Computed values

| crystal | symmetry | case | method | remark | result |
|---|---|---|---|---|---|
| CaPdTeO6 | P-31c | electrons | r²SCAN with spin–orbit coupling | The electrons are so heavy that they may hop rather than move in bands, which the calculation assumes | Seebeck coefficient (1e+18 cm⁻³ doping, 300 K) -792 μV K⁻¹; Seebeck coefficient (1e+19 cm⁻³ doping, 300 K) -594 μV K⁻¹; Seebeck coefficient (1e+20 cm⁻³ doping, 300 K) -395 μV K⁻¹; Seebeck coefficient (1e+21 cm⁻³ doping, 300 K) -195 μV K⁻¹ |
| KTbGeS4 | P21 | conduction-band electrons | HSE06 | - | Seebeck coefficient (1e+18 cm⁻³ doping, 300 K) -576 μV K⁻¹; Seebeck coefficient (1e+19 cm⁻³ doping, 300 K) -378 μV K⁻¹; Seebeck coefficient (1e+20 cm⁻³ doping, 300 K) -190 μV K⁻¹; Seebeck coefficient (1e+21 cm⁻³ doping, 300 K) -58 μV K⁻¹ |
| Ca2MgAsP | Cmc21 | holes in the valence band | r²SCAN with spin–orbit coupling | - | Seebeck coefficient (1e+18 cm⁻³ doping, 300 K) 518 μV K⁻¹; Seebeck coefficient (1e+19 cm⁻³ doping, 300 K) 324 μV K⁻¹; Seebeck coefficient (1e+20 cm⁻³ doping, 300 K) 158 μV K⁻¹; Seebeck coefficient (1e+21 cm⁻³ doping, 300 K) 62 μV K⁻¹ |
| Bi5CuS8 | C2 | conduction-band electrons | HSE06 with spin–orbit coupling | - | Seebeck coefficient (1e+18 cm⁻³ doping, 300 K) -353 μV K⁻¹; Seebeck coefficient (1e+19 cm⁻³ doping, 300 K) -170 μV K⁻¹; Seebeck coefficient (1e+20 cm⁻³ doping, 300 K) -44 μV K⁻¹ |
| WTe2 | R3m | holes | r²SCAN with spin–orbit coupling | The undoped crystal's own electrons and holes change the coefficient by 10 μV/K or more up to 10¹⁹ per cm³ at 900 K, and the second set's often at heavier doping and lower temperature too. Those values hang on the gap, and on giving electrons and holes the same relaxation time. r2SCAN usually makes a gap too narrow. HSE06 gives these bands a gap of 0.96 eV | Seebeck coefficient (1e+18 cm⁻³ doping, 300 K) 501 μV K⁻¹; Seebeck coefficient (1e+19 cm⁻³ doping, 300 K) 304 μV K⁻¹; Seebeck coefficient (1e+20 cm⁻³ doping, 300 K) 117 μV K⁻¹; Seebeck coefficient (1e+21 cm⁻³ doping, 300 K) 34 μV K⁻¹ |
| SrAl2Si2O8 | P-3c1 | holes | r²SCAN with spin–orbit coupling | - | Seebeck coefficient (1e+18 cm⁻³ doping, 300 K) 684 μV K⁻¹; Seebeck coefficient (1e+19 cm⁻³ doping, 300 K) 486 μV K⁻¹; Seebeck coefficient (1e+20 cm⁻³ doping, 300 K) 290 μV K⁻¹; Seebeck coefficient (1e+21 cm⁻³ doping, 300 K) 107 μV K⁻¹ |
| Ca3Te2Se | Immm | holes in the valence band | HSE06 with spin–orbit coupling | - | Seebeck coefficient (1e+18 cm⁻³ doping, 300 K) 378 μV K⁻¹; Seebeck coefficient (1e+19 cm⁻³ doping, 300 K) 194 μV K⁻¹; Seebeck coefficient (1e+20 cm⁻³ doping, 300 K) 82 μV K⁻¹; Seebeck coefficient (1e+21 cm⁻³ doping, 300 K) 26 μV K⁻¹ |
| La2BiN | P4/nmm | holes in the valence band | r²SCAN with spin–orbit coupling | The undoped crystal's own electrons and holes change the coefficient by 10 μV/K or more up to 10²⁰ per cm³ at 300 K, up to 10²⁰ at 600 K and up to 10²¹ at 900 K, and the second set's often at heavier doping and lower temperature too. Those values, of which some even have their sign reversed, hang on the overlap, and on giving electrons and holes the same relaxation time. r2SCAN can close a real gap. HSE06 gives these bands no gap | Seebeck coefficient (1e+18 cm⁻³ doping, 300 K) -13 μV K⁻¹; Seebeck coefficient (1e+19 cm⁻³ doping, 300 K) -12 μV K⁻¹; Seebeck coefficient (1e+20 cm⁻³ doping, 300 K) 6 μV K⁻¹; Seebeck coefficient (1e+21 cm⁻³ doping, 300 K) 45 μV K⁻¹ |
| ordered Sr0.5Ca0.5S | R-3m | holes in the valence band | HSE06 with spin–orbit coupling | - | Seebeck coefficient (1e+18 cm⁻³ doping, 300 K) 522 μV K⁻¹; Seebeck coefficient (1e+19 cm⁻³ doping, 300 K) 327 μV K⁻¹; Seebeck coefficient (1e+20 cm⁻³ doping, 300 K) 154 μV K⁻¹; Seebeck coefficient (1e+21 cm⁻³ doping, 300 K) 60 μV K⁻¹ |
| BeCdSi2P4 | I-4 | conduction-band electrons | HSE06 with spin–orbit coupling | - | Seebeck coefficient (1e+18 cm⁻³ doping, 300 K) -518 μV K⁻¹; Seebeck coefficient (1e+19 cm⁻³ doping, 300 K) -322 μV K⁻¹; Seebeck coefficient (1e+20 cm⁻³ doping, 300 K) -142 μV K⁻¹; Seebeck coefficient (1e+21 cm⁻³ doping, 300 K) -43 μV K⁻¹ |
| Mg6Sn2Si | Immm | holes in the valence band | r²SCAN with spin–orbit coupling | The undoped crystal's own electrons and holes change the coefficient by 10 μV/K or more up to 10¹⁸ per cm³ at 300 K, up to 10¹⁹ at 600 K and up to 10²⁰ at 900 K, and the second set's often at heavier doping and lower temperature too. Those values, of which some even have their sign reversed, hang on the gap, and on giving electrons and holes the same relaxation time. r2SCAN usually makes a gap too narrow. HSE06 gives these bands a gap of 0.26 eV | Seebeck coefficient (1e+18 cm⁻³ doping, 300 K) 348 μV K⁻¹; Seebeck coefficient (1e+19 cm⁻³ doping, 300 K) 226 μV K⁻¹; Seebeck coefficient (1e+20 cm⁻³ doping, 300 K) 110 μV K⁻¹; Seebeck coefficient (1e+21 cm⁻³ doping, 300 K) 35 μV K⁻¹ |
| Y4Te3Se4 | C2/m | conduction-band electrons | r²SCAN with spin–orbit coupling | - | Seebeck coefficient (1e+18 cm⁻³ doping, 300 K) -591 μV K⁻¹; Seebeck coefficient (1e+19 cm⁻³ doping, 300 K) -397 μV K⁻¹; Seebeck coefficient (1e+20 cm⁻³ doping, 300 K) -228 μV K⁻¹; Seebeck coefficient (1e+21 cm⁻³ doping, 300 K) -78 μV K⁻¹ |